Computed values

anatase-type tin dioxide (I41/amd) / TPSS (remark: doubtful: it includes the strain energy of another functional's geometry) / energy relative to the Fddd phase: -389.9 meV atom⁻¹
titanium disilicide (Immm) / PBE (remark: doubtful: it includes the strain energy of another functional's geometry) / energy relative to the Fddd phase: 166.9 meV atom⁻¹
low cristobalite (silica) / PBE / energy relative to the Fddd phase: -15.24 meV atom⁻¹
niobium digermanide (Cmcm) / PBEsol (remark: doubtful: it includes the strain energy of another functional's geometry) / energy relative to the Fddd phase: 135.5 meV atom⁻¹